Relaxed structures from a DFT study of La on Hf's site next to S on O's site in HfO2 (P21/c)

They can include metastable forms and reference structures, such as a clean host or a free molecule. Learned potentials proposed many of the starting structures, and made any amorphous part.

A periodic cell (Hf47LaO95S, charge +1), relaxed in HSE06:
144
Lattice="-4.2463 10.3485 -5.2284 4.2463 10.3485 5.2284 11.134 -5.1742 -5.2284" pbc="T T T"
Hf 7.789 7.578 -8.923
O 6.142 6.494 -8.048
O 6.56 3.793 -7.847
O 6.676 9.113 -7.735
O 8.509 1.769 -7.005
O 3.389 6.896 -7.042
O 8.528 7.09 -7.009
Hf 5.054 2.764 -6.761
Hf -0.017 7.973 -6.758
Hf 5.095 7.991 -6.78
La 7.386 5.287 -6.351
Hf 7.363 0.231 -6.321
Hf 2.218 5.387 -6.321
Hf 2.172 10.555 -6.326
Hf 7.347 10.584 -6.326
O 9.098 9.549 -6.066
O 9.078 -0.86 -6.043
O 3.95 4.329 -6.027
O -1.204 9.451 -5.995
O 3.898 9.49 -6.037
O 9.353 4.321 -5.882
O 10.907 -3.849 -5.361
O 5.754 1.279 -5.361
O 0.649 6.511 -5.35
O 10.907 1.31 -5.335
O 10.915 6.486 -5.31
O 0.615 11.684 -5.333
O 5.744 11.709 -5.349
O 10.904 11.678 -5.326
O 5.723 6.639 -5.218
O 1.119 9.023 -5.117
O 6.211 9.127 -5.143
O 6.135 3.737 -5.018
O 8.06 0.832 -4.424
O 2.938 6.035 -4.41
O -2.186 11.216 -4.391
O 2.914 11.244 -4.435
O 8.058 11.215 -4.418
Hf 9.782 10.137 -4.168
Hf 4.597 10.201 -4.162
Hf 9.783 15.302 -4.153
Hf 9.803 -0.214 -4.144
Hf 10.149 4.848 -4.082
Hf 4.648 4.954 -4.097
Hf -0.465 10.134 -4.127
Hf 6.894 2.317 -3.692
Hf 12.104 2.304 -3.682
Hf 1.781 7.554 -3.713
Hf 12.081 7.565 -3.707
Hf 6.691 7.779 -3.711
Hf 1.757 12.739 -3.683
Hf 6.866 12.733 -3.716
Hf 12.014 12.714 -3.701
O 8.725 3.33 -3.509
O 8.605 8.56 -3.497
O 8.593 -1.694 -3.419
O 3.449 3.456 -3.415
O 3.51 8.63 -3.42
O -1.586 13.805 -3.449
O 3.472 13.841 -3.407
O 8.529 13.832 -3.415
O -1.677 8.682 -3.344
S 7.893 5.637 -3.168
O 5.31 1.216 -2.733
O 10.48 1.248 -2.719
O 0.214 6.427 -2.736
O 10.552 6.426 -2.714
O 0.204 11.612 -2.713
O 5.296 11.608 -2.727
O 10.453 11.563 -2.729
O 5.327 16.775 -2.741
O 5.285 6.463 -2.637
O 5.798 -1.269 -2.514
O 5.715 3.848 -2.455
O 0.697 3.914 -2.505
O 11.016 3.879 -2.471
O 0.692 9.096 -2.512
O 5.778 9.113 -2.489
O 10.94 9.09 -2.514
O 0.708 14.285 -2.499
O 5.795 14.268 -2.505
O 7.744 6.815 -1.964
O 2.495 1.681 -1.829
O 7.626 1.71 -1.805
O 12.801 1.721 -1.792
O 2.484 6.913 -1.787
O 12.794 6.91 -1.796
O 7.611 12.04 -1.823
O 2.52 12.076 -1.815
O 2.537 17.209 -1.835
Hf -0.871 2.798 -1.519
Hf 4.18 2.768 -1.521
Hf 9.347 2.781 -1.542
Hf -0.84 7.946 -1.522
Hf 4.191 7.959 -1.49
Hf 9.472 8.029 -1.539
Hf -0.868 13.176 -1.53
Hf 4.236 13.167 -1.528
Hf 1.323 0.2 -1.073
Hf 6.37 5.282 -1.056
Hf 1.339 5.365 -1.094
Hf 11.619 5.403 -1.061
Hf 1.365 10.568 -1.108
Hf 6.44 10.571 -1.067
Hf 1.345 15.741 -1.071
O 3.068 4.309 -0.81
O 8.14 4.254 -0.789
O 13.321 4.306 -0.807
O 8.145 9.389 -0.832
O 3.09 9.525 -0.822
O 3.051 14.646 -0.788
O 4.867 6.498 -0.08
O 10.003 6.529 -0.142
O 4.89 11.684 -0.112
O 0.249 3.844 0.112
O 5.369 3.85 0.128
O 10.471 3.867 0.096
O 0.477 8.949 0.139
O 5.368 9.007 0.115
O 10.501 9.017 0.09
O 0.248 14.192 0.119
O 5.371 14.191 0.102
O 0.252 19.36 0.099
O 7.225 6.101 0.714
O 2.088 6.002 0.805
O 12.309 6.05 0.8
O 2.08 11.209 0.812
O 7.212 11.217 0.776
O 2.098 16.409 0.81
Hf 3.808 4.965 1.109
Hf 8.911 4.968 1.071
Hf 3.803 10.131 1.096
Hf 8.915 10.115 1.071
Hf 3.813 15.314 1.08
Hf 6.022 7.545 1.53
Hf 11.14 7.55 1.531
Hf 6.003 12.713 1.52
O 2.67 8.601 1.812
O 7.727 8.646 1.823
O 2.641 13.816 1.812
O 4.458 6.432 2.523
O 4.437 11.6 2.493
O 4.953 9.095 2.731
Hf 3.388 7.977 3.71

A periodic cell (Hf47LaO95S, charge -1), relaxed in HSE06:
144
Lattice="-4.2463 10.3485 -5.2284 4.2463 10.3485 5.2284 11.134 -5.1742 -5.2284" pbc="T T T"
Hf 7.796 7.577 -8.929
O 6.135 6.495 -8.067
O 6.556 3.771 -7.876
O 6.68 9.091 -7.724
O 8.499 1.737 -7.012
O 3.365 6.913 -7.035
O 8.548 7.08 -7.047
Hf 5.056 2.757 -6.765
Hf -0.012 7.973 -6.765
Hf 5.098 7.981 -6.76
La 7.389 5.285 -6.365
Hf 7.326 0.184 -6.325
Hf 2.217 5.388 -6.316
Hf 2.183 10.561 -6.323
Hf 7.349 10.559 -6.303
O 3.944 4.346 -6.057
O 9.069 -0.875 -6.04
O -1.182 9.479 -6.028
O 3.913 9.499 -6.04
O 9.093 9.52 -6.038
O 9.372 4.299 -5.946
O 10.912 -3.848 -5.371
O 5.768 1.26 -5.359
O 0.634 6.514 -5.351
O 10.9 1.296 -5.33
O 10.908 6.489 -5.308
O 0.618 11.682 -5.341
O 5.751 11.69 -5.339
O 10.902 11.676 -5.324
O 5.647 6.645 -5.242
O 6.085 3.663 -5.09
O 1.12 9.016 -5.12
O 6.227 9.103 -5.108
O 8.039 0.794 -4.41
O 2.922 6.016 -4.403
O -2.188 11.2 -4.391
O 2.907 11.216 -4.421
O 8.064 11.21 -4.395
Hf 9.78 15.299 -4.165
Hf 9.794 -0.225 -4.135
Hf 10.067 4.828 -4.08
Hf 4.694 4.974 -4.129
Hf -0.459 10.127 -4.132
Hf 9.784 10.109 -4.136
Hf 4.614 10.182 -4.148
Hf 6.928 2.345 -3.701
Hf 12.095 2.303 -3.676
S 7.811 5.606 -3.656
Hf 1.784 7.545 -3.711
Hf 12.036 7.553 -3.684
Hf 1.757 12.739 -3.707
Hf 6.865 12.732 -3.711
Hf 12.008 12.703 -3.705
Hf 6.711 7.737 -3.612
O 8.83 3.186 -3.496
O -1.578 13.82 -3.461
O 8.591 -1.706 -3.424
O 3.475 3.47 -3.419
O -1.663 8.643 -3.386
O 3.491 8.627 -3.423
O 8.577 8.587 -3.435
O 3.503 13.772 -3.444
O 8.526 13.834 -3.428
O 10.505 1.209 -2.698
O 5.334 1.252 -2.735
O 0.214 6.408 -2.741
O 10.519 6.402 -2.696
O 5.215 6.47 -2.662
O 10.44 11.55 -2.726
O 0.199 11.606 -2.722
O 5.289 11.624 -2.727
O 5.316 16.778 -2.735
O 5.798 -1.251 -2.509
O 0.688 3.913 -2.5
O 5.77 3.9 -2.485
O 11.025 3.875 -2.467
O 0.685 9.09 -2.517
O 10.908 9.063 -2.509
O 5.724 9.167 -2.474
O 0.718 14.284 -2.509
O 5.783 14.279 -2.503
O 2.51 1.722 -1.801
O 7.617 1.736 -1.773
O 12.808 1.708 -1.781
O 2.468 6.931 -1.777
O 12.792 6.894 -1.797
O 2.5 12.081 -1.804
O 7.568 12.099 -1.794
O 2.513 17.253 -1.806
Hf -0.881 2.795 -1.524
Hf 4.236 2.814 -1.531
Hf 9.365 2.772 -1.534
O 7.417 7.215 -1.507
Hf -0.844 7.921 -1.531
Hf 4.199 7.967 -1.482
Hf 9.293 7.971 -1.508
Hf -0.862 13.173 -1.54
Hf 4.229 13.15 -1.533
Hf 1.337 0.214 -1.087
Hf 1.344 5.369 -1.087
Hf 6.502 5.424 -1.144
Hf 11.591 5.401 -1.068
Hf 1.344 10.56 -1.091
Hf 6.44 10.582 -1.056
Hf 1.342 15.746 -1.08
O 3.07 4.321 -0.822
O 8.209 4.325 -0.85
O 13.319 4.308 -0.815
O 3.081 9.529 -0.813
O 8.225 9.597 -0.847
O 3.06 14.662 -0.817
O 4.875 6.514 -0.088
O 9.977 6.496 -0.12
O 4.882 11.696 -0.102
O 0.245 3.844 0.114
O 5.383 3.845 0.098
O 10.486 3.846 0.104
O 0.466 8.935 0.137
O 5.366 9.026 0.126
O 10.471 8.979 0.097
O 0.252 14.19 0.118
O 5.366 14.191 0.108
O 0.259 19.36 0.085
O 2.1 6.011 0.802
O 7.162 5.969 0.842
O 12.302 6.05 0.796
O 2.072 11.21 0.823
O 7.19 11.214 0.826
O 2.088 16.385 0.809
Hf 3.846 4.968 1.075
Hf 8.908 4.956 1.08
Hf 3.799 10.138 1.1
Hf 8.928 10.146 1.072
Hf 3.804 15.302 1.076
Hf 6.036 7.537 1.508
Hf 11.13 7.548 1.526
Hf 6.023 12.733 1.538
O 2.669 8.598 1.814
O 7.758 8.608 1.773
O 2.626 13.805 1.806
O 4.461 6.431 2.518
O 4.45 11.604 2.497
O 4.957 9.1 2.724
Hf 3.389 7.977 3.706

A periodic cell (Hf47LaO95S, charge +1), relaxed in DD-r2SCAN (22% exact exchange):
144
Lattice="-4.2408 10.328 -5.2028 4.2408 10.328 5.2028 11.0645 -5.164 -5.2028" pbc="T T T"
Hf 7.721 7.568 -8.88
O 6.078 6.481 -8.004
O 6.503 3.786 -7.815
O 6.624 9.099 -7.706
O 3.333 6.903 -6.99
O 8.426 1.795 -6.944
O 8.441 7.113 -6.948
Hf 5.009 2.755 -6.726
Hf -0.037 7.955 -6.723
Hf 5.05 7.971 -6.748
Hf 7.305 0.228 -6.29
La 7.339 5.272 -6.325
Hf 2.185 5.373 -6.291
Hf 2.14 10.531 -6.295
Hf 7.29 10.56 -6.297
O 9.054 9.559 -6.057
O 9.031 -0.832 -6.036
O 3.925 4.34 -6.015
O -1.204 9.454 -5.98
O 3.871 9.491 -6.024
O 9.321 4.342 -5.878
O 10.83 -3.838 -5.328
O 5.7 1.276 -5.33
O 10.831 1.308 -5.303
O 0.622 6.499 -5.318
O 10.845 6.482 -5.28
O 0.588 11.662 -5.301
O 5.691 11.687 -5.318
O 10.828 11.659 -5.293
O 5.665 6.625 -5.192
O 1.103 9.001 -5.097
O 6.168 9.106 -5.127
O 6.091 3.724 -4.996
O 7.99 0.809 -4.384
O 2.893 6.002 -4.369
O 2.869 11.199 -4.392
O 7.988 11.171 -4.379
O -2.21 11.167 -4.339
Hf 9.742 -0.209 -4.123
Hf 10.093 4.842 -4.064
Hf 4.612 4.947 -4.077
Hf -0.475 10.117 -4.104
Hf 9.721 10.122 -4.147
Hf 4.562 10.182 -4.14
Hf 9.721 15.275 -4.132
Hf 6.846 2.315 -3.673
Hf 12.032 2.301 -3.664
Hf 1.759 7.543 -3.695
Hf 12.009 7.554 -3.689
Hf 6.648 7.765 -3.702
Hf 1.733 12.717 -3.664
Hf 6.816 12.709 -3.698
Hf 11.941 12.692 -3.682
O 8.685 3.31 -3.511
O 8.56 8.532 -3.495
O -1.571 13.746 -3.455
O 8.552 -1.711 -3.424
O 3.434 3.429 -3.415
O 3.496 8.591 -3.421
O 3.454 13.796 -3.404
O 8.487 13.783 -3.419
O -1.664 8.641 -3.345
S 7.844 5.634 -3.17
O 5.266 1.213 -2.713
O 10.413 1.244 -2.701
O 0.198 6.412 -2.717
O 10.488 6.411 -2.696
O 10.384 11.538 -2.71
O 0.186 11.586 -2.693
O 5.251 11.583 -2.708
O 5.283 16.74 -2.722
O 5.247 6.449 -2.62
O 5.766 -1.263 -2.507
O 0.691 3.909 -2.497
O 10.961 3.873 -2.463
O 0.688 9.079 -2.505
O 5.747 9.098 -2.481
O 10.883 9.073 -2.507
O 5.763 14.242 -2.498
O 0.699 14.259 -2.488
O 5.683 3.841 -2.446
O 7.701 6.795 -1.958
O 2.459 1.701 -1.796
O 7.569 1.725 -1.781
O 12.714 1.743 -1.762
O 2.449 6.922 -1.756
O 12.707 6.922 -1.765
O 7.552 12.033 -1.796
O 2.483 12.075 -1.783
O 2.502 17.196 -1.805
Hf -0.872 2.789 -1.511
Hf 4.156 2.76 -1.511
Hf 9.298 2.774 -1.536
Hf -0.839 7.925 -1.512
Hf 4.165 7.941 -1.48
Hf 9.421 8.008 -1.534
Hf -0.869 13.146 -1.518
Hf 4.21 13.138 -1.518
Hf 1.309 0.196 -1.065
Hf 6.333 5.271 -1.052
Hf 1.327 5.351 -1.088
Hf 11.556 5.39 -1.056
Hf 1.352 10.543 -1.104
Hf 6.4 10.546 -1.062
Hf 1.331 15.706 -1.064
O 3.065 4.324 -0.825
O 8.106 4.26 -0.796
O 13.269 4.322 -0.824
O 8.105 9.378 -0.84
O 3.088 9.53 -0.838
O 3.047 14.64 -0.801
O 4.835 6.486 -0.074
O 9.944 6.517 -0.137
O 4.856 11.662 -0.104
O 0.252 3.834 0.106
O 5.345 3.838 0.126
O 10.424 3.857 0.09
O 0.483 8.924 0.133
O 5.345 8.985 0.111
O 10.453 8.997 0.083
O 0.251 14.163 0.116
O 5.35 14.159 0.098
O 0.254 19.318 0.096
O 7.18 6.077 0.723
O 2.06 5.962 0.826
O 12.233 6.016 0.815
O 2.051 11.158 0.833
O 7.162 11.175 0.791
O 2.072 16.351 0.831
Hf 3.791 4.956 1.107
Hf 8.871 4.96 1.066
Hf 3.786 10.114 1.093
Hf 8.873 10.097 1.067
Hf 3.798 15.286 1.077
Hf 5.992 7.534 1.525
Hf 11.085 7.538 1.522
Hf 5.974 12.69 1.513
O 2.679 8.557 1.782
O 7.703 8.612 1.803
O 2.651 13.761 1.781
O 4.436 6.416 2.517
O 4.414 11.574 2.488
O 4.94 9.08 2.714
Hf 3.381 7.958 3.693

A periodic cell (Hf47LaO95S, charge -1), relaxed in DD-r2SCAN (22% exact exchange):
144
Lattice="-4.2408 10.328 -5.2028 4.2408 10.328 5.2028 11.0645 -5.164 -5.2028" pbc="T T T"
Hf 7.729 7.567 -8.888
O 6.071 6.482 -8.025
O 6.499 3.763 -7.846
O 6.628 9.078 -7.695
O 8.417 1.762 -6.953
O 3.31 6.921 -6.983
O 8.463 7.1 -6.992
Hf 5.009 2.747 -6.732
Hf -0.033 7.953 -6.732
Hf 5.053 7.96 -6.729
Hf 7.268 0.181 -6.294
La 7.341 5.268 -6.344
Hf 2.184 5.374 -6.287
Hf 2.151 10.537 -6.294
Hf 7.292 10.535 -6.273
O 9.021 -0.848 -6.032
O 3.92 4.358 -6.048
O -1.182 9.481 -6.015
O 3.887 9.5 -6.03
O 9.047 9.526 -6.028
O 9.341 4.323 -5.942
O 10.836 -3.838 -5.34
O 5.716 1.26 -5.329
O 10.824 1.295 -5.299
O 0.607 6.502 -5.319
O 10.836 6.484 -5.278
O 0.592 11.66 -5.31
O 5.698 11.668 -5.309
O 10.825 11.655 -5.293
O 5.596 6.632 -5.214
O 6.041 3.653 -5.069
O 1.103 8.995 -5.102
O 6.184 9.081 -5.091
O 7.969 0.773 -4.37
O 2.88 5.983 -4.365
O 2.862 11.171 -4.381
O 7.993 11.167 -4.356
O -2.21 11.153 -4.345
Hf 9.732 -0.22 -4.115
Hf 10.011 4.826 -4.063
Hf 4.656 4.966 -4.11
Hf -0.469 10.11 -4.111
Hf 9.722 10.093 -4.115
Hf 4.579 10.163 -4.128
Hf 9.718 15.271 -4.146
Hf 6.88 2.343 -3.683
Hf 12.022 2.3 -3.659
Hf 1.762 7.533 -3.695
Hf 11.964 7.543 -3.666
Hf 1.734 12.716 -3.69
Hf 6.814 12.709 -3.694
Hf 11.936 12.68 -3.688
S 7.762 5.593 -3.636
Hf 6.667 7.72 -3.601
O 8.785 3.17 -3.499
O -1.564 13.764 -3.468
O 8.55 -1.723 -3.428
O 3.458 3.441 -3.421
O -1.652 8.605 -3.386
O 3.477 8.589 -3.425
O 8.532 8.554 -3.433
O 3.487 13.723 -3.442
O 8.483 13.784 -3.432
O 5.291 1.247 -2.718
O 10.437 1.207 -2.68
O 0.198 6.393 -2.723
O 10.454 6.39 -2.678
O 10.373 11.526 -2.708
O 0.182 11.579 -2.703
O 5.245 11.597 -2.709
O 5.273 16.742 -2.716
O 5.177 6.453 -2.646
O 5.765 -1.246 -2.503
O 0.682 3.907 -2.493
O 5.735 3.89 -2.477
O 10.968 3.871 -2.461
O 10.85 9.048 -2.502
O 0.681 9.072 -2.512
O 5.691 9.15 -2.468
O 0.71 14.257 -2.5
O 5.75 14.252 -2.497
O 2.474 1.739 -1.773
O 12.722 1.726 -1.754
O 7.56 1.752 -1.75
O 2.435 6.936 -1.75
O 12.708 6.904 -1.768
O 2.465 12.078 -1.776
O 7.506 12.097 -1.765
O 2.479 17.24 -1.779
Hf -0.881 2.786 -1.516
Hf 4.21 2.803 -1.523
Hf 9.314 2.764 -1.529
O 7.365 7.207 -1.484
Hf -0.843 7.901 -1.522
Hf 4.173 7.949 -1.475
Hf 9.24 7.949 -1.502
Hf -0.863 13.143 -1.53
Hf 4.203 13.12 -1.524
Hf 1.323 0.209 -1.081
Hf 1.332 5.355 -1.083
Hf 6.461 5.407 -1.137
Hf 11.528 5.388 -1.063
Hf 1.33 10.535 -1.089
Hf 6.402 10.556 -1.053
Hf 1.328 15.711 -1.075
O 8.173 4.328 -0.855
O 8.191 9.592 -0.861
O 3.066 4.334 -0.838
O 13.265 4.322 -0.832
O 3.075 9.531 -0.829
O 3.055 14.654 -0.831
O 4.843 6.502 -0.084
O 9.919 6.484 -0.114
O 4.849 11.673 -0.097
O 0.248 3.834 0.106
O 5.361 3.836 0.092
O 10.438 3.835 0.097
O 0.47 8.912 0.131
O 5.341 9.005 0.12
O 10.423 8.96 0.089
O 0.255 14.162 0.114
O 5.344 14.16 0.101
O 0.263 19.318 0.079
O 2.075 5.974 0.818
O 12.227 6.016 0.81
O 2.045 11.163 0.839
O 7.139 11.168 0.84
O 2.063 16.329 0.826
O 7.113 5.938 0.855
Hf 8.866 4.948 1.076
Hf 3.83 4.96 1.071
Hf 3.781 10.121 1.095
Hf 8.885 10.128 1.066
Hf 3.79 15.274 1.071
Hf 6.007 7.525 1.498
Hf 11.075 7.536 1.517
Hf 5.993 12.709 1.529
O 7.737 8.57 1.747
O 2.675 8.557 1.785
O 2.634 13.754 1.777
O 4.439 6.415 2.51
O 4.427 11.578 2.49
O 4.945 9.083 2.705
Hf 3.383 7.957 3.687

A periodic cell (Hf47LaO95S, charge +1), relaxed in r2SCAN:
144
Lattice="-4.2421 10.3633 -5.2226 4.2421 10.3633 5.2226 11.0983 -5.1817 -5.2226" pbc="T T T"
Hf 7.752 7.588 -8.915
O 6.102 6.502 -8.035
O 6.535 3.799 -7.842
O 6.655 9.132 -7.733
O 8.46 1.8 -6.971
O 3.355 6.927 -7.014
O 8.475 7.134 -6.977
Hf 5.032 2.769 -6.751
Hf 5.075 8.003 -6.771
Hf -0.024 7.988 -6.747
Hf 7.331 0.234 -6.317
La 7.363 5.295 -6.341
Hf 2.198 5.397 -6.317
Hf 2.153 10.572 -6.321
Hf 7.316 10.601 -6.323
O 9.06 -0.836 -6.06
O 9.083 9.592 -6.084
O 3.941 4.356 -6.042
O -1.198 9.488 -6.007
O 3.889 9.523 -6.05
O 9.351 4.357 -5.904
O 5.719 1.281 -5.353
O 10.861 -3.851 -5.35
O 10.861 1.314 -5.325
O 0.627 6.523 -5.341
O 10.875 6.505 -5.301
O 0.595 11.703 -5.323
O 5.709 11.729 -5.341
O 10.858 11.7 -5.316
O 5.682 6.649 -5.211
O 1.118 9.032 -5.114
O 6.196 9.137 -5.144
O 6.111 3.736 -5.015
O 8.02 0.815 -4.4
O 2.907 6.023 -4.384
O -2.205 11.206 -4.356
O 2.887 11.24 -4.409
O 8.016 11.211 -4.395
Hf 4.581 10.21 -4.155
Hf 9.751 10.152 -4.162
Hf 9.772 -0.215 -4.138
Hf 10.123 4.861 -4.08
Hf 4.627 4.96 -4.09
Hf -0.468 10.147 -4.118
Hf 9.752 15.323 -4.145
Hf 6.862 2.317 -3.69
Hf 12.063 2.306 -3.679
Hf 1.766 7.565 -3.71
Hf 12.044 7.577 -3.705
Hf 6.669 7.785 -3.713
Hf 6.836 12.748 -3.715
Hf 11.973 12.731 -3.698
Hf 1.741 12.756 -3.679
O 8.698 3.333 -3.531
O 8.587 8.558 -3.516
O -1.571 13.795 -3.47
O 8.575 -1.717 -3.438
O 3.444 3.44 -3.43
O 3.506 8.621 -3.436
O -1.662 8.667 -3.363
O 3.466 13.842 -3.416
O 8.51 13.83 -3.435
S 7.873 5.639 -3.167
O 5.278 1.216 -2.726
O 10.434 1.251 -2.715
O 0.2 6.433 -2.729
O 10.518 6.436 -2.708
O 0.187 11.625 -2.705
O 5.265 11.62 -2.721
O 10.409 11.578 -2.723
O 5.296 16.796 -2.734
O 5.254 6.465 -2.633
O 5.787 -1.268 -2.514
O 0.702 3.923 -2.504
O 5.702 3.851 -2.454
O 10.988 3.888 -2.471
O 0.698 9.111 -2.512
O 5.767 9.127 -2.49
O 10.917 9.107 -2.515
O 0.709 14.309 -2.496
O 5.784 14.29 -2.505
O 7.711 6.839 -1.951
O 2.469 1.706 -1.803
O 7.592 1.729 -1.79
O 12.746 1.752 -1.767
O 2.459 6.945 -1.761
O 12.744 6.945 -1.769
O 2.494 12.115 -1.788
O 7.573 12.075 -1.802
O 2.512 17.256 -1.809
Hf -0.868 2.804 -1.514
Hf 4.168 2.774 -1.514
Hf 9.323 2.788 -1.539
Hf -0.835 7.956 -1.517
Hf 4.179 7.97 -1.485
Hf 9.448 8.041 -1.538
Hf -0.867 13.195 -1.523
Hf 4.224 13.187 -1.522
Hf 1.312 0.201 -1.072
Hf 6.349 5.291 -1.058
Hf 1.329 5.374 -1.094
Hf 11.584 5.414 -1.061
Hf 1.355 10.583 -1.109
Hf 6.415 10.586 -1.068
Hf 1.334 15.765 -1.07
O 3.07 4.338 -0.829
O 8.121 4.266 -0.793
O 13.299 4.337 -0.828
O 8.127 9.414 -0.848
O 3.093 9.56 -0.842
O 3.054 14.69 -0.806
O 4.843 6.509 -0.077
O 9.964 6.54 -0.139
O 4.864 11.702 -0.108
O 0.256 3.847 0.109
O 5.36 3.85 0.127
O 10.452 3.87 0.092
O 0.487 8.955 0.136
O 5.361 9.015 0.112
O 10.482 9.028 0.087
O 0.255 14.212 0.118
O 5.366 14.207 0.1
O 0.259 19.385 0.098
O 7.196 6.093 0.732
O 2.066 5.984 0.831
O 12.262 6.037 0.82
O 2.059 11.198 0.836
O 7.179 11.213 0.795
O 2.077 16.406 0.836
Hf 3.8 4.969 1.112
Hf 8.891 4.97 1.074
Hf 3.795 10.143 1.098
Hf 8.894 10.126 1.072
Hf 3.807 15.334 1.082
Hf 6.002 7.554 1.528
Hf 11.106 7.559 1.526
Hf 5.983 12.728 1.517
O 2.679 8.589 1.789
O 7.718 8.639 1.805
O 2.654 13.809 1.787
O 4.438 6.438 2.525
O 4.416 11.612 2.496
O 4.951 9.111 2.726
Hf 3.384 7.99 3.709

A periodic cell (Hf47LaO95S, charge -1), relaxed in r2SCAN:
144
Lattice="-4.2421 10.3633 -5.2226 4.2421 10.3633 5.2226 11.0983 -5.1817 -5.2226" pbc="T T T"
Hf 7.76 7.587 -8.924
O 6.093 6.504 -8.058
O 6.53 3.774 -7.874
O 6.659 9.109 -7.723
O 8.452 1.765 -6.981
O 3.332 6.944 -7.009
O 8.497 7.122 -7.02
Hf 5.033 2.76 -6.757
Hf -0.02 7.985 -6.756
Hf 5.076 7.993 -6.753
La 7.363 5.292 -6.365
Hf 7.295 0.186 -6.322
Hf 2.198 5.397 -6.313
Hf 2.163 10.577 -6.319
Hf 7.317 10.576 -6.3
O 9.049 -0.853 -6.056
O 3.939 4.374 -6.073
O 3.903 9.532 -6.055
O 9.075 9.557 -6.053
O 9.366 4.333 -5.963
O -1.177 9.513 -6.04
O 10.867 -3.851 -5.362
O 5.735 1.264 -5.351
O 10.854 1.299 -5.321
O 0.614 6.525 -5.341
O 10.864 6.506 -5.299
O 0.598 11.701 -5.332
O 5.716 11.709 -5.332
O 10.855 11.696 -5.315
O 5.61 6.658 -5.235
O 6.066 3.665 -5.085
O 1.118 9.025 -5.119
O 6.211 9.113 -5.11
O 7.999 0.776 -4.387
O 2.896 6.004 -4.38
O -2.205 11.192 -4.361
O 2.878 11.211 -4.396
O 8.022 11.207 -4.373
Hf 9.748 15.319 -4.161
Hf 9.764 -0.227 -4.13
Hf 10.04 4.84 -4.077
Hf 4.675 4.979 -4.122
Hf -0.462 10.139 -4.125
Hf 9.752 10.123 -4.129
Hf 4.597 10.194 -4.143
Hf 6.9 2.344 -3.699
Hf 12.054 2.304 -3.675
S 7.79 5.621 -3.653
Hf 1.771 7.554 -3.71
Hf 11.996 7.565 -3.682
Hf 6.834 12.748 -3.711
Hf 11.968 12.72 -3.704
Hf 1.742 12.755 -3.705
Hf 6.684 7.745 -3.617
O 8.804 3.185 -3.511
O -1.565 13.813 -3.483
O 3.498 13.771 -3.457
O 8.572 -1.729 -3.443
O 3.47 3.454 -3.436
O -1.65 8.633 -3.402
O 3.489 8.619 -3.44
O 8.554 8.587 -3.445
O 8.505 13.833 -3.447
O 10.461 1.211 -2.694
O 5.303 1.251 -2.73
O 0.2 6.414 -2.735
O 10.479 6.413 -2.689
O 5.189 6.474 -2.656
O 0.183 11.618 -2.715
O 5.258 11.636 -2.721
O 10.397 11.565 -2.72
O 5.286 16.798 -2.729
O 5.786 -1.25 -2.511
O 0.691 3.921 -2.501
O 5.757 3.905 -2.485
O 10.999 3.884 -2.469
O 0.69 9.104 -2.519
O 10.884 9.079 -2.51
O 5.713 9.181 -2.475
O 0.719 14.306 -2.508
O 5.771 14.301 -2.504
O 2.485 1.744 -1.779
O 12.756 1.733 -1.759
O 7.582 1.756 -1.755
O 12.743 6.926 -1.773
O 2.446 6.96 -1.755
O 2.475 12.118 -1.78
O 7.529 12.137 -1.772
O 2.489 17.298 -1.784
Hf -0.879 2.8 -1.52
Hf 4.223 2.818 -1.527
Hf 9.338 2.778 -1.533
O 7.389 7.229 -1.486
Hf -0.84 7.932 -1.526
Hf 4.187 7.979 -1.478
Hf 9.265 7.982 -1.505
Hf -0.861 13.192 -1.535
Hf 4.216 13.17 -1.528
Hf 1.327 0.214 -1.088
Hf 1.335 5.378 -1.089
Hf 6.478 5.43 -1.142
Hf 11.555 5.411 -1.069
Hf 1.333 10.575 -1.093
Hf 6.416 10.597 -1.058
Hf 1.331 15.769 -1.08
O 8.19 4.342 -0.86
O 8.208 9.625 -0.864
O 3.073 4.349 -0.843
O 13.295 4.336 -0.836
O 3.081 9.562 -0.833
O 3.062 14.704 -0.836
O 4.85 6.524 -0.085
O 9.938 6.506 -0.116
O 4.857 11.714 -0.099
O 0.252 3.846 0.108
O 5.377 3.848 0.095
O 10.465 3.848 0.099
O 0.474 8.941 0.132
O 5.357 9.035 0.122
O 10.45 8.99 0.091
O 0.258 14.21 0.116
O 5.36 14.208 0.103
O 0.267 19.385 0.082
O 2.08 5.996 0.822
O 12.255 6.037 0.815
O 2.05 11.202 0.844
O 7.157 11.208 0.845
O 2.069 16.385 0.83
O 7.131 5.959 0.861
Hf 3.839 4.973 1.078
Hf 8.886 4.96 1.082
Hf 3.79 10.15 1.1
Hf 8.905 10.157 1.072
Hf 3.798 15.322 1.077
Hf 6.017 7.546 1.504
Hf 11.096 7.556 1.52
Hf 6.003 12.748 1.533
O 2.676 8.588 1.792
O 7.75 8.6 1.752
O 2.636 13.801 1.782
O 4.441 6.437 2.518
O 4.43 11.617 2.498
O 4.956 9.115 2.718
Hf 3.386 7.989 3.703
